Task: estimate the HSE result for In2CuSnAu2 (C2).
Answer: density of states within about 0.2 eV of the Fermi level 0.304 states/eV per atom

Q: What does GGA-PBEsol give for TiW2Ta3 (P4/mmm)?
A: The density of states within about 0.2 eV of the Fermi level is 1.132 states/eV per atom, the shear modulus (Hill average) is 68.43 GPa, the Young's modulus (Hill average) is 185.4 GPa, the elastic constant C11 is 335.0 GPa, the elastic constant C12 is 149.0 GPa and the elastic constant C13 is 163.0 GPa.

Task: estimate the optB88-vdW result for Al3Au4 (I4/mmm).
Answer: density of states within about 0.2 eV of the Fermi level 0.220 states/eV per atom

Task: estimate the BEEF-vdW result for TaSrN2 (R-3m) (lattice parameters set to CaTaN2 values).
Answer: density of states within about 0.2 eV of the Fermi level 0.342 states/eV per atom and mean Fermi velocity 5.700 10⁵ m/s

Q: What does LAK give for GaInBSb3 (Imm2)?
A: The density of states within about 0.2 eV of the Fermi level is 0.024 states/eV per atom.

Q: What does AM05 give for CuTe2 (Pnnm)?
A: The density of states within about 0.2 eV of the Fermi level is 0.563 states/eV per atom.

Task: estimate the r2SCAN+rVV10+SOC result for InAuY2 (P4/mmm).
Answer: density of states within about 0.2 eV of the Fermi level 0.518 states/eV per atom

Q: What does WC give for BiIn2Se (R-3m)?
A: The density of states within about 0.2 eV of the Fermi level is 0.420 states/eV per atom and the mean Fermi velocity is 8.690 10⁵ m/s.

Task: estimate the GGA-PBEsol result for CuLaSb (I4_1md).
Answer: density of states within about 0.2 eV of the Fermi level 0.705 states/eV per atom, shear modulus (Hill average) 48.93 GPa, Young's modulus (Hill average) 122.7 GPa, elastic constant C11 132.3 GPa, elastic constant C12 52.37 GPa and elastic constant C13 53.77 GPa

Q: What does LDA give for beta-AuTi3?
A: The density of states within about 0.2 eV of the Fermi level is 0.941 states/eV per atom.

Task: estimate the r2SCAN-L result for AlPtRhTi (I-4m2) (remark: doubtful: the average over energy may be far from the value at the Fermi level itself, and can even change the other way).
Answer: density of states within about 0.2 eV of the Fermi level 0.428 states/eV per atom

Task: estimate the optB88-vdW result for PdCo8 (I4/mmm) (+3% biaxial strain in the (001) plane).
Answer: density of states within about 0.2 eV of the Fermi level 1.198 states/eV per atom, spin polarisation near the Fermi level -75.13 % and largest spin moment on one atom 1.691 μB